DFT results

HSE06 on r2SCAN geometries predicts that a Ga atom (neighbours O at 1.83, 1.83, 1.87 and 1.88 Å; nearest metal Zn at 3.00 Å; 3.16 Å from the defect) at an O vacancy holding two H (charge +1; as two H on metals; the missing O was bonded to 1 In, 1 Ga and 2 Zn; nearest metals Ga at 1.7 Å, Zn at 1.9 Å, Zn at 2.3 Å, In at 2.8 Å and Zn at 3.5 Å) in amorphous InGaZnO_x (In/Ga/Zn molar ratio 1/3/2) (remark: a learned potential made the glass; this method's Ga and In couplings were 30 to 70% too small in two measured radicals; the isotropic part lacks core polarization; this form is never the stable one in HSE06) has an A_iso(⁶⁹Ga) of -20.9 MHz, a ⁶⁹Ga principal HFCC (smallest in magnitude) of -18.0 MHz, an intermediate-magnitude principal value of the ⁶⁹Ga hyperfine tensor of -22.3 MHz and a largest-magnitude principal value of the ⁶⁹Ga hyperfine tensor of -22.5 MHz.
LAK on r2SCAN geometries gives a Ga atom (neighbours O at 1.79, 1.86, 1.91 and 1.93 Å; nearest metal Zn at 2.88 Å; 3.27 Å from the defect) at interstitial H (charge 0; as H on metal; nearest metals Zn at 1.7 Å, Zn at 2.0 Å, In at 3.1 Å, Ga at 3.1 Å and Zn at 3.3 Å) in amorphous InGaZnO_x (In/Ga/Zn molar ratio 2/1/2) (remark: a learned potential made the glass; the structure isn't a minimum in HSE06; the isotropic part lacks core polarization; this form is never the stable one in HSE06) an A_iso(⁶⁹Ga) of -37.0 MHz, a ⁶⁹Ga principal HFCC (smallest in magnitude) of -36.0 MHz, an intermediate-magnitude principal value of the ⁶⁹Ga hyperfine tensor of -36.9 MHz and a largest-magnitude principal value of the ⁶⁹Ga hyperfine tensor of -38.1 MHz.
HSE06 on r2SCAN geometries predicts that a Ga atom (neighbours O at 1.84, 1.87 and 1.96 Å; nearest metal Ga at 3.03 Å; 1.75 Å from the defect) with the most spin in its sphere at an O vacancy (charge +1; the missing O was bonded to 2 Ga and 1 Zn; nearest metals Ga at 1.8 Å, Zn at 2.1 Å, Ga at 2.7 Å, Zn at 3.1 Å and Zn at 3.6 Å) in low-density non-crystalline InGaZnO4 (mass density 5.24 g/cm³) (remark: not checked against measurements; a learned potential made the glass; this method's Ga and In couplings were 30 to 70% too small in two measured radicals; the isotropic part lacks core polarization; this form is never the stable one in HSE06) has an A_iso(⁶⁹Ga) of 2788 MHz, a ⁶⁹Ga principal HFCC (smallest in magnitude) of 2709 MHz, an intermediate-magnitude principal value of the ⁶⁹Ga hyperfine tensor of 2710 MHz and a largest-magnitude principal value of the ⁶⁹Ga hyperfine tensor of 2946 MHz.
r²SCAN predicts that a Ga atom (neighbours O at 1.83, 1.84, 1.88 and 1.92 Å; nearest metal Ga at 3.10 Å; 4.45 Å from the defect) at an O vacancy holding one H (charge 0; as H on metal; the missing O was bonded to 2 Ga and 1 Zn; nearest metals Ga at 1.8 Å, Ga at 2.0 Å, Zn at 2.1 Å, Ga at 2.9 Å and Ga at 3.6 Å) in amorphous InGaZnO_x (In/Ga/Zn molar ratio 1/4/1) (remark: not checked against measurements; a learned potential made the glass; it may ionize in a larger cell; this method's Ga and In couplings were 30 to 70% too small in two measured radicals; the isotropic part lacks core polarization; this form is never the stable one in HSE06) has an A_iso(⁶⁹Ga) of 196 MHz, a ⁶⁹Ga principal HFCC (smallest in magnitude) of 192 MHz, an intermediate-magnitude principal value of the ⁶⁹Ga hyperfine tensor of 192 MHz and a largest-magnitude principal value of the ⁶⁹Ga hyperfine tensor of 204 MHz.
LAK on r2SCAN geometries predicts that a Ga atom (neighbours O at 1.85, 1.88, 1.92 and 2.22 Å; nearest metal Ga at 3.00 Å; 1.54 Å from the defect) with the most spin in its sphere at an O vacancy (charge +1; the missing O was bonded to 3 Ga; nearest metals Ga at 1.5 Å, Ga at 1.8 Å, Ga at 2.3 Å, Ga at 3.2 Å and Ga at 3.3 Å) in Ga2O3 in the amorphous state (remark: not checked against measurements; a learned potential made the glass; the isotropic part lacks core polarization; this form is never the stable one in HSE06) has an A_iso(⁶⁹Ga) of 1125 MHz, a ⁶⁹Ga principal HFCC (smallest in magnitude) of 1071 MHz, an intermediate-magnitude principal value of the ⁶⁹Ga hyperfine tensor of 1074 MHz and a largest-magnitude principal value of the ⁶⁹Ga hyperfine tensor of 1231 MHz.
HSE06 on r2SCAN geometries gives a Ga atom (neighbours O at 1.81, 1.83, 1.83 and 1.89 Å; nearest metal Zn at 2.81 Å; 6.13 Å from the defect) at an O vacancy holding one H (charge 0; as H on metal; the missing O was bonded to 1 Ga and 2 Zn; nearest metals Zn at 1.5 Å, Zn at 2.1 Å, Ga at 2.7 Å, Ga at 3.0 Å and Ga at 3.4 Å) in non-crystalline Ga-Zn oxide of metal composition Ga:Zn = 1:1 (remark: not checked against measurements; a learned potential made the glass; this method's Ga and In couplings were 30 to 70% too small in two measured radicals; the isotropic part lacks core polarization; this form is never the stable one in HSE06) an A_iso(⁶⁹Ga) of 66.5 MHz, a ⁶⁹Ga principal HFCC (smallest in magnitude) of 63.1 MHz, an intermediate-magnitude principal value of the ⁶⁹Ga hyperfine tensor of 63.8 MHz and a largest-magnitude principal value of the ⁶⁹Ga hyperfine tensor of 72.6 MHz.
LAK on r2SCAN geometries predicts that a Ga atom (neighbours O at 1.88, 1.89, 1.89 and 1.90 Å; nearest metal Ga at 2.96 Å; 2.02 Å from the defect) at an O vacancy holding one H (charge 0; as H on metal; the missing O was bonded to 3 Ga; nearest metals Ga at 1.7 Å, Ga at 1.8 Å, Ga at 2.0 Å, Ga at 3.2 Å and Ga at 3.5 Å) in non-crystalline Ga-Zn oxide of metal composition Ga:Zn = 5:1 (remark: not checked against measurements; a learned potential made the glass; the isotropic part lacks core polarization; this form is never the stable one in HSE06) has an A_iso(⁶⁹Ga) of 506 MHz, a ⁶⁹Ga principal HFCC (smallest in magnitude) of 485 MHz, an intermediate-magnitude principal value of the ⁶⁹Ga hyperfine tensor of 486 MHz and a largest-magnitude principal value of the ⁶⁹Ga hyperfine tensor of 547 MHz.
LAK on r2SCAN geometries gives a Ga atom (neighbours O at 1.82, 1.83, 1.91 and 2.21 Å; nearest metal Zn at 3.02 Å; 1.85 Å from the defect) at an O vacancy (charge +1; the missing O was bonded to 1 Ga and 2 Zn; nearest metals Zn at 1.8 Å, Ga at 1.8 Å, Ga at 2.8 Å, Zn at 2.9 Å and Zn at 3.4 Å) in amorphous InGaZnO_x (In/Ga/Zn molar ratio 1/3/6) (remark: not checked against measurements; a learned potential made the glass; it may ionize in a larger cell; the isotropic part lacks core polarization; this form is never the stable one in HSE06) an A_iso(⁶⁹Ga) of 827 MHz, a ⁶⁹Ga principal HFCC (smallest in magnitude) of 787 MHz, an intermediate-magnitude principal value of the ⁶⁹Ga hyperfine tensor of 789 MHz and a largest-magnitude principal value of the ⁶⁹Ga hyperfine tensor of 903 MHz.
HSE06 on r2SCAN geometries predicts that a Ga atom (neighbours O at 1.82, 1.83, 1.84 and 1.90 Å; nearest metal Ga at 3.05 Å; 4.78 Å from the defect) at an O vacancy holding one H (charge 0; as H on metal; the missing O was bonded to 3 Ga; nearest metals Ga at 1.6 Å, Ga at 1.9 Å, Ga at 2.1 Å, Ga at 3.6 Å and Ga at 3.6 Å) in non-crystalline Ga-Zn oxide of metal composition Ga:Zn = 2:1 (remark: not checked against measurements; a learned potential made the glass; this method's Ga and In couplings were 30 to 70% too small in two measured radicals; the isotropic part lacks core polarization; this form is never the stable one in HSE06) has an A_iso(⁶⁹Ga) of 57.8 MHz, a ⁶⁹Ga principal HFCC (smallest in magnitude) of 55.8 MHz, an intermediate-magnitude principal value of the ⁶⁹Ga hyperfine tensor of 56.0 MHz and a largest-magnitude principal value of the ⁶⁹Ga hyperfine tensor of 61.6 MHz.
HSE06 on r2SCAN geometries gives a Ga atom (neighbours O at 1.85, 1.86 and 1.86 Å; nearest metal In at 2.89 Å; 1.96 Å from the defect) with the most spin in its sphere at an O vacancy holding one H (charge 0; as H on metal; the missing O was bonded to 1 In, 2 Ga and 1 Zn; nearest metals In at 1.8 Å, Ga at 2.0 Å, Zn at 2.2 Å, Ga at 2.5 Å and Ga at 3.5 Å) in amorphous InGaZnO_x (In/Ga/Zn molar ratio 3/2/1) (remark: not checked against measurements; a learned potential made the glass; it may ionize in a larger cell; this method's Ga and In couplings were 30 to 70% too small in two measured radicals; the isotropic part lacks core polarization; this form is never the stable one in HSE06) an A_iso(⁶⁹Ga) of 1209 MHz, a ⁶⁹Ga principal HFCC (smallest in magnitude) of 1158 MHz, an intermediate-magnitude principal value of the ⁶⁹Ga hyperfine tensor of 1159 MHz and a largest-magnitude principal value of the ⁶⁹Ga hyperfine tensor of 1309 MHz.
HSE06 on r2SCAN geometries gives a Ga atom (neighbours O at 1.80, 1.83 and 1.85 Å; nearest metal Ga at 2.89 Å; 2.4 Å from the defect) with the most spin in its sphere at an O vacancy holding one H (charge 0; as H on metal; the missing O was bonded to 3 Ga; nearest metals Ga at 1.8 Å, Ga at 1.8 Å, Ga at 2.4 Å, Ga at 3.4 Å and Ga at 3.5 Å) in amorphous In-Ga oxide (In:Ga = 1:5) (remark: not checked against measurements; a learned potential made the glass; this method's Ga and In couplings were 30 to 70% too small in two measured radicals; the isotropic part lacks core polarization; this form is never the stable one in HSE06) an A_iso(⁶⁹Ga) of 1079 MHz, a ⁶⁹Ga principal HFCC (smallest in magnitude) of 1013 MHz, an intermediate-magnitude principal value of the ⁶⁹Ga hyperfine tensor of 1015 MHz and a largest-magnitude principal value of the ⁶⁹Ga hyperfine tensor of 1210 MHz.
LAK on r2SCAN geometries predicts that a Ga atom (neighbours O at 1.78, 1.82, 1.87 and 2.03 Å; nearest metal Zn at 2.90 Å; 4.48 Å from the defect) at interstitial H (charge 0; as H on metal; nearest metals Zn at 1.6 Å, Zn at 2.1 Å, Zn at 2.8 Å, Zn at 3.2 Å and In at 3.3 Å) in amorphous InGaZnO_x (In/Ga/Zn molar ratio 1/1/2) (remark: a learned potential made the glass; the structure isn't a minimum in HSE06; the isotropic part lacks core polarization; this form is never the stable one in HSE06) has an A_iso(⁶⁹Ga) of 39.2 MHz, a ⁶⁹Ga principal HFCC (smallest in magnitude) of 33.5 MHz, an intermediate-magnitude principal value of the ⁶⁹Ga hyperfine tensor of 34.8 MHz and a largest-magnitude principal value of the ⁶⁹Ga hyperfine tensor of 49.2 MHz.
HSE06 on r2SCAN geometries gives a Ga atom (neighbours O at 1.85, 1.91 and 1.93 Å; nearest metal Zn at 2.96 Å; 1.78 Å from the defect) with the most spin in its sphere at an O vacancy (charge +1; the missing O was bonded to 1 In and 2 Ga; nearest metals Ga at 1.8 Å, Ga at 2.3 Å, In at 3.3 Å, In at 3.3 Å and Ga at 3.5 Å) in amorphous InGaZnO_x (In/Ga/Zn molar ratio 1/2/1) (remark: not checked against measurements; a learned potential made the glass; this method's Ga and In couplings were 30 to 70% too small in two measured radicals; the isotropic part lacks core polarization; this form is never the stable one in HSE06) an A_iso(⁶⁹Ga) of 3687 MHz, a ⁶⁹Ga principal HFCC (smallest in magnitude) of 3602 MHz, an intermediate-magnitude principal value of the ⁶⁹Ga hyperfine tensor of 3603 MHz and a largest-magnitude principal value of the ⁶⁹Ga hyperfine tensor of 3855 MHz.
LAK on r2SCAN geometries predicts that a Ga atom (neighbours O at 1.85, 1.85 and 1.89 Å; nearest metal Zn at 2.61 Å; 2.51 Å from the defect) with the most spin in its sphere at an O vacancy holding one H (charge 0; as H on metal; the missing O was bonded to 2 Ga and 1 Zn; nearest metals Ga at 1.9 Å, Ga at 2.0 Å, Ga at 2.5 Å, Zn at 2.5 Å and Zn at 3.1 Å) in amorphous Ga-Zn oxide (Ga:Zn = 1:5) (remark: not checked against measurements; a learned potential made the glass; the isotropic part lacks core polarization; this form is never the stable one in HSE06) has an A_iso(⁶⁹Ga) of 1895 MHz, a ⁶⁹Ga principal HFCC (smallest in magnitude) of 1818 MHz, an intermediate-magnitude principal value of the ⁶⁹Ga hyperfine tensor of 1821 MHz and a largest-magnitude principal value of the ⁶⁹Ga hyperfine tensor of 2046 MHz.
r²SCAN gives a Ga atom (neighbours O at 1.86, 1.88 and 1.94 Å; nearest metal Zn at 3.17 Å; 1.72 Å from the defect) with the most spin in its sphere at an O vacancy (charge +1; the missing O was bonded to 2 Ga and 2 Zn; nearest metals Ga at 1.7 Å, Zn at 2.4 Å, Zn at 2.7 Å, Ga at 2.9 Å and Zn at 3.3 Å) in non-crystalline Ga-Zn oxide of metal composition Ga:Zn = 1:2 (remark: not checked against measurements; a learned potential made the glass; it may ionize in a larger cell; this method's Ga and In couplings were 30 to 70% too small in two measured radicals; the isotropic part lacks core polarization; this form is never the stable one in HSE06) an A_iso(⁶⁹Ga) of 3578 MHz, a ⁶⁹Ga principal HFCC (smallest in magnitude) of 3506 MHz, an intermediate-magnitude principal value of the ⁶⁹Ga hyperfine tensor of 3507 MHz and a largest-magnitude principal value of the ⁶⁹Ga hyperfine tensor of 3722 MHz.
r²SCAN gives a Ga atom (neighbours O at 1.87, 1.92, 1.96 and 2.07 Å; nearest metal Zn at 2.94 Å; 1.86 Å from the defect) with the most spin in its sphere at an O vacancy (charge +1; the missing O was bonded to 1 In, 2 Ga and 1 Zn; nearest metals Ga at 1.8 Å, Ga at 1.9 Å, In at 2.2 Å, Zn at 2.2 Å and In at 3.7 Å) in amorphous InGaZnO_x (In/Ga/Zn molar ratio 2/1/1) (remark: not checked against measurements; a learned potential made the glass; this method's Ga and In couplings were 30 to 70% too small in two measured radicals; the isotropic part lacks core polarization; this form is never the stable one in HSE06) an A_iso(⁶⁹Ga) of 617 MHz, a ⁶⁹Ga principal HFCC (smallest in magnitude) of 582 MHz, an intermediate-magnitude principal value of the ⁶⁹Ga hyperfine tensor of 585 MHz and a largest-magnitude principal value of the ⁶⁹Ga hyperfine tensor of 684 MHz.